According to DFT (PBEsol), a Sc dopant on an In site in cubic PtIn2 (Fm-3m, no. 225) (1 out of 16) has a DOS near EF (about ±0.4 eV) of 0.437 states/eV per atom.
At the MS0 level, a neutral Sc-on-Pd antisite in Sc4PdAu2Ga (R-3m) (32-atom cell) shows a DOS near EF (about ±0.4 eV) of 0.733 states/eV per atom.
At the HSE03 level, a Li dopant on a Mg site in tetragonal Sr2MgIr4Ge3 (P-4m2, no. 115) (1 out of 4) shows a DOS near EF (about ±0.4 eV) of 0.306 states/eV per atom.
According to DFT (r2SCAN), hexagonal Ta2NbWS8 (P-6m2, no. 187) has a DOS near EF (about ±0.4 eV) of 0.483 states/eV per atom.
At the DFT (PBEsol) level, Ni substituting for Ag in LaYAgZn (F-43m) (1 in 8) shows a DOS near EF (about ±0.4 eV) of 0.981 states/eV per atom.
According to mTASK, a Sb dopant on a Mo site in WC-type MoN (P-6m2, no. 187) (doped with 25% antimony) has a DOS near EF (about ±0.4 eV) of 0.377 states/eV per atom.
According to DFT (r2SCAN), monoclinic Zr6C3O2 (C2/m, no. 12) has a DOS near EF (about ±0.4 eV) of 0.291 states/eV per atom.
According to BEEF-vdW, W3Mo5 (Im-3m) has a DOS near EF (about ±0.4 eV) of 0.601 states/eV per atom.